lone cadmium atom on a free-standing one-layer 1H-WSe2 membrane with one vacant Se column (two Se atoms missing) by rev-vdW-DF2 on r2SCAN+rVV10 geometries (remark: the same calculation in r2SCAN+rVV10 missed its lab check) -> E_b at the lowest-energy site, relative to the free atom (positive = bound) 0.25 eV, transition-state energy for penetration relative to the free atom 2.95 eV, energy change from an adatom on the pristine sheet to the most stable site -0.09 eV, energy relative to an adatom on the pristine sheet at the transition state for passing through 3.11 eV
gas-phase reaction W(O)HCl3 → WOCl2 + HCl by ωB97M(2)//PBE0-D3(BJ) (remark: not checked against measurements; a ground state's spin is unsure) -> ΔrH(298 K) 157.6 kJ/mol
one Ru adatom on the Rh(111) surface biaxially compressed by 3% by transition-state theory on PBEsol (remark: not checked against measurements) -> k_hop per path along the easiest direction (T = 25 °C) 8.6e+09 s⁻¹, k_hop per path along the easiest direction (T = 100 °C) 2.6e+10 s⁻¹, k_hop per path along the easiest direction (T = 250 °C) 9.2e+10 s⁻¹
amorphous In-Zn oxide (In:Zn = 1:1), In atom (neighbours O at 2.11, 2.15, 2.25 and 2.31 Å; H at 1.80 Å; nearest metal Zn at 3.06 Å; 1.8 Å from the defect) at an O vacancy holding one H (charge -1; as H on metal; the missing O was bonded to 2 In and 1 Zn; nearest metals In at 1.9 Å, Zn at 2.1 Å, In at 2.2 Å, In at 3.2 Å and Zn at 3.6 Å) by HSE06 ΔSCF on r2SCAN geometries (remark: not checked against measurements; a learned potential made the glass; the structure isn't a minimum in HSE06; it may ionize in a larger cell; metals trap two of the electrons, and in HSE06 such forms are almost never as stable as charge +1; without the cell's charged background, about 0.2 eV higher per unit of positive charge) -> In 3d chemical shift in binding energy, referenced to the average of all In sites in the defect-free film 0.53 eV